Calculated properties

When a C atom (in CH3; bonded to 3 H, and to Al of the surface) of reacted AlMe3 (split into C2H6Al (on Al and O) and CH3 (on Al)) on hydroxylated α-Al2O3(1-102) substrate with 4.1 × 10¹⁴ terminal and 4.1 × 10¹⁴ bridging OH groups per cm² (coverage 0.82 per nm²) is calculated with HSE06 ΔSCF on r²SCAN+rVV10 geometries (remark: its lab check passed, but had no case like this; other products may be lower), the binding energy Eb of the carbon 1s level with respect to the vacuum level of the surface without adsorbates (calibrated to one measured line) is 287.55 eV.
We ran ωB97M-V//ωB97X-D3(BJ) on the gas-phase dissociation Mg(OH)(hfac)⁺ → Mg(hfac) + OH⁺ (hfac: hexafluoroacetylacetonato) (remark: not checked against measurements) and found that its fragmentation energy at 0 K is 8.04 eV.
When the band of the bend of SiH bonded to three Si (8 modes per cell) at the reacting site after the step GaCl3(g) → GaCl2* + Cl* (at two bonded surface atoms (bare Si and bare Si)) on otherwise hydrogen-covered silicon (110) face (1.3 nm² cell) is calculated with DFT (PBEsol) (remark: not checked against measurements; the product may have lower forms; rough, from few k-points), the infrared intensity per cell, sum of the two in-plane polarizations is 2100 km/mol.
We ran DFT (PBEsol) on wurtzite ZnS alloyed with Cd at 41.7% of the cation sites (stress-free, one quasi-random Zn28Cd20S48 cell) (remark: not checked against measurements) and found that its unit-cell edge length a is 3.920 Å and its unit-cell parameter c is 6.417 Å.